{"formula": "AsAu2La2Sn", "sg": "P-6m2", "case": "(11-20) slab, 9.4 Å thick", "xc": "DFT-PBE", "calculated electronic band gap [eV]": 0.00}
{"formula": "NbO8Sc2Ta", "sg": "P2", "case": "neutral Cu at an interstitial site, relative to the pure elements, supercell of 24 atoms", "xc": "r²SCAN+D3(BJ)", "remark": "doubtful: it includes the strain energy of another functional's geometry", "E_form [eV]": 3.76}